{"formula": "BaPt₂Sb₂", "sg": "C2/m", "case": "point defect V_Ba⁰, 40-atom cell", "xc": "HSE03", "density of states within about 0.4 eV of the Fermi level [states/eV per atom]": 0.445}
{"formula": "SrAu₃Ge", "sg": "C2/m", "case": "point defect V_Sr⁰, 30-atom cell", "xc": "r2SCAN", "remark": "doubtful: the average over energy may be far from the value at the Fermi level itself, and can even change the other way", "density of states within about 0.4 eV of the Fermi level [states/eV per atom]": 0.305}
{"formula": "(10-10)-oriented CaHgSn surface", "sg": "P6₃mc", "case": "12.5 Å film", "xc": "PBEsol", "computed band gap [eV]": 0.00}
{"formula": "(010)-oriented MgY₃Pd₂CuAl₂ surface", "sg": "Amm2", "case": "12.3 Å film", "xc": "r²SCAN+rVV10", "density of states within about 0.2 eV of the Fermi level [states/eV per atom]": 0.606}
{"formula": "barium yttrium tantalate (Ba₂YTaO₆)", "sg": "I4/m", "case": "point defect Hf_Y, 1 in 4", "xc": "optB88-vdW", "remark": "doubtful: it includes the strain energy of another functional's geometry", "substitution energy [eV]": 0.94}
{"formula": "(100)-oriented Au₂AgIn surface", "sg": "I-4m2", "case": "8.2 Å film", "xc": "HSEsol+SOC", "work function [eV]": 4.51}
{"formula": "molybdenum mononitride (MoN)", "sg": "P3m1", "case": "point defect H_N, 1 in 18", "xc": "r²SCAN+SOC", "density of states within about 0.4 eV of the Fermi level [states/eV per atom]": 0.484}
{"formula": "SrGaAlS4", "sg": "P4/nbm", "case": "(101) surface, 9.2 Å film", "xc": "HSE12s+SOC", "electron affinity [eV]": 3.17}
{"formula": "FeNi₅P", "sg": "P4/mmm", "case": "point defect Ru_Fe, 1 in 4", "xc": "PBEsol", "density of states within about 0.4 eV of the Fermi level [states/eV per atom]": 0.799, "spin polarisation near the Fermi level [%]": -25.72, "net spin moment of the cell [μB]": 16.1, "largest spin moment on one atom [μB]": 3.077}
{"formula": "Y₂N", "sg": "I4₁/amd", "xc": "PBEsol", "volume [Å³ per atom]": 20.0}
{"formula": "CaZnO2", "sg": "P3121", "case": "Ag substituting for Zn, 1 in 9", "xc": "evGW0@r²SCAN", "remark": "doubtful", "computed widest gap near the Fermi level [eV]": 1.839}
{"formula": "(100)-oriented In₂BSb₃ surface", "sg": "I-4m2", "case": "4.2 Å film", "xc": "PBEsol", "surface energy [J/m²]": 0.40}
{"formula": "(001)-oriented InHBr surface", "sg": "C2/m", "case": "4.5 Å film", "xc": "PBEsol", "surface energy [J/m²]": 0.09}
{"formula": "Co₂PtNi₃", "sg": "R-3m", "xc": "EAM (force field)", "remark": "without LO-TO splitting", "highest zone-center phonon frequency [cm⁻¹]": 307}
{"formula": "TiNbGe", "sg": "P-62m", "case": "point defect V_Nb⁰, 27-atom cell, from the pure elements", "xc": "r2SCAN", "formation energy [eV]": 2.59}
{"formula": "Zr4TeS7", "sg": "Cm", "xc": "vdW-DF-cx", "remark": "doubtful: it includes the strain energy of another functional's geometry", "energy of mixing from ZrTe2 and ZrS2 in the P63mc structure [meV/atom]": 6.369}